hexagonal NbSi2 (niobium disilicide) (P6222), Zn_Si; RPBE on r2SCAN geometries (remark: not checked against measurements); solution energy (against bulk Zn and bulk Si): 0.87 eV
rearranged form of bare monoclinic HfO2(001), then modified (O replaced by 2 F: 0.9 per nm²), recoil ejection of F from the surface, kick along the outward normal to the F atom, which has 2 F-Hf bonds to the surface and is outermost, 1.06 nm² cell at 0 K, one trajectory after a recoil of 8.717 eV; r2SCAN molecular dynamics (remark: the fragment may still share charge with the slab where its flight was stopped); magnetic moment within the F's atomic spheres (at 55.91 fs): 0.37 μB
gas-phase protolysis TaH2Cp2I + HI → TaHCp2I2 + H2; transition-state theory with Eckart tunneling on ωB97M-V//ωB97X-D3(BJ) (remark: this method missed its lab check on rates); log10 of the rate constant in cm³ molecule⁻¹ s⁻¹ (100 °C, high-pressure limit): -17.5; log10 of the rate constant in cm³ molecule⁻¹ s⁻¹ (200 °C, high-pressure limit): -16.5; log10 of the rate constant in cm³ molecule⁻¹ s⁻¹ (300 °C, high-pressure limit): -15.8; log10 of the rate constant in cm³ molecule⁻¹ s⁻¹ (400 °C, high-pressure limit): -15.3
amorphous Ga-Zn oxide (Ga:Zn = 2:1), O atom (bonded to 2 Ga and 1 Zn; 2.61 Å from the defect) at an O vacancy holding one H (charge -1; as H on metal; the missing O was bonded to 3 Ga; nearest metals Ga at 1.6 Å, Ga at 1.7 Å, Ga at 2.2 Å, Zn at 3.3 Å and Ga at 3.5 Å); LAK on r2SCAN geometries (remark: such values missed their lab check; a learned potential made the glass; metals trap two of the electrons); quadrupole coupling C_Q of ¹⁷O: 5.37 MHz
amorphous Al2O3 at zero adsorbate coverage, ligand transfer O* + MoF6 → O-MoF5* + F*, which hands F to a top Al atom (originally bonded to 3 O), 1.11 nm² cell; RPBE//r2SCAN+rVV10 (remark: not checked against measurements; one patch of a glass that a learned potential made); reaction energy (from the separated reactants to the product): -1.51 eV
the first transition state in the aqueous oxidation of the Si-Ge bond of Si(OH)F2-GeH3 (a cluster model of SiGe) by peracetic acid, 3 further explicit waters, etchant at 1 mol/L, multistep oxidation; at this point: Si-O forms and H transfer; B3LYP-D4/C-PCM; Si-Ge distance (bond to the leaving group): 2.382 Å; magnitude of the imaginary frequency: 117 cm-1; Si-O distance (forming bond): 2.227 Å; angle between the forming bond and the bond to the leaving group: 85 degrees
aqueous conversion of [TaO(C2H4NO2)(OH)4]²⁻ (distorted octahedral, singlet, ligand bound by 1 amine N) to [TaO(C2H4NO2)(OH)4]²⁻ (octahedral, singlet, ligand bound by 1 carboxyl O), ligand, in any protonation state: glycinate; r2SCAN-D4/SMD//B3LYP-D4 with no outer waters (remark: not checked against measurements); standard Gibbs energy change at 25 °C: -6.9 kJ/mol
HfO2/GaN(0001) stack, O vacancy (charge 0; 2.5 Å into the amorphous HfO2 from the interface at the Ga face (0001) of GaN; nearest its centre are O at 0.8 Å, Hf at 1.9 Å and O at 2.2 Å) in a stack; PBEsol on HSE06 geometries (remark: atoms' shifts narrowly missed their lab check; one small model of the interface; atoms move off their sites); initial-state Hf 4f binding-energy shift caused by the defect (one atom 3.4 Å from the defect's centre, the lower in value of 2 sorts there): -0.03 eV; initial-state Hf 4f binding-energy shift caused by the defect (one atom 3.4 Å from the defect's centre, the higher in value of 2 sorts there): 0.04 eV; initial-state O 1s binding-energy shift caused by the defect (one atom 3.4 Å from the defect's centre): -0.03 eV; initial-state O 1s binding-energy shift caused by the defect (mean over 2 atoms 3.7 Å from the defect's centre): 0.15 eV
an SnS-type monolayer of SnSiSeTe (Si and Se above, Sn and Te below), relaxed from a polar start; PBEsol (remark: not checked against measurements; another form is lower than the polar one); valence band maximum relative to the vacuum above: -4.636 eV; conduction band minimum relative to the vacuum above: -4.113 eV
the reaction Si3H8* → SiH3SiHSiH3* + H* on Si-terminated Mo3Si(110) precovered with 17.0 O per nm², 1.35 nm² cell; rev-vdW-DF2 (remark: this method missed its lab check on clean surfaces' barriers; the layer has a lower arrangement that the search missed; the saddle has no imaginary mode on a rigid slab; the surface itself rearranges; counts from the reactant's rearranged layer; the top may be too high, as its layer is in a higher form than the reactant's; the search may have missed a lower arrangement of the layer; may include a further rebuilding of the surface; it binds differently on the clean surface); energy of the transition state less that on the clean surface, both relative to the gas: 2.59 eV
mono-H-terminated Si(110), one H per top-layer Si, etch step (*Si)(*SiH)2SiI + I(g) → (*SiH)2SiI2 + *Si• (I• breaking the Si-Si back bond), 1.25 nm² cell; transition-state theory on RPBE//r2SCAN+rVV10 (remark: r2SCAN+rVV10 missed its lab check on barriers; semilocal DFT tends to lower or remove radicals' barriers; without the halogen atom's spin-orbit coupling); log10 of the rate of crossing the barrier in s⁻¹ (from the gas at 1 Torr, per free site, 25 °C): -6.7; log10 of the rate of crossing the barrier in s⁻¹ (from the gas at 1 Torr, per free site, 250 °C): -1.9; log10 of the rate of crossing the barrier in s⁻¹ (from the gas at 1 Torr, per free site, 600 °C): 0.6
F-43m ZnSe containing 6.9×10²⁰ cm⁻³ of Al_Zn defects (3.12% of Zn sites), periodic array of neutral dopants, at the undoped r2SCAN lattice, no spin-orbit coupling; LAK on r2SCAN geometries (remark: the same calculation in HSE06 missed its lab check; the sampled k-points may miss some valleys); rise of the absorption edge (undoped host with as many electrons in jellium): 1.192 eV; optical effective mass (undoped host with as many electrons in jellium): 0.400 m_e; unscreened plasma energy (undoped host with as many electrons in jellium): 1.54 eV